underdense amorphous InGaZnO4 of density 5.24 g/cm³, O atom (bonded to 2 Ga and 1 Zn; 3.63 Å from the defect) at an O vacancy (charge +2; the missing O was bonded to 1 In and 2 Zn; nearest metals Zn at 2.2 Å, In at 2.4 Å, Zn at 3.0 Å, Ga at 3.1 Å and Ga at 3.2 Å) by LAK on r2SCAN geometries (remark: such values missed their lab check; a learned potential made the glass) -> nuclear quadrupole coupling constant C_Q of ¹⁷O 5.05 MHz